| compound | system | functional | remark | harmonic wavenumber of the lowest mode in the band [cm^-1] | harmonic wave number of the uppermost mode in the band [cm^-1] |
|---|---|---|---|---|---|
| α-cristobalite SiO2(101) surface with 4.9 single silanol groups per nm² | band of the bend of CH bonded to two C and Ru (mixed with the skeletal bend at CH bonded to two C and Ru; the 6th highest in wavenumber of 6 such; 5 modes per cell) at the reacting site before the step O-Ru(C5H5)(CO)2* + H2O → O-Ru(OH)(CO)2* + CpH (earlier: RuCpEt(CO)2 binds at O-H and loses Et as C2H6), in-plane cell area of 1.6 nm² | r²SCAN+rVV10 | such values missed their lab check in r2SCAN+rVV10 | 824 | 875 |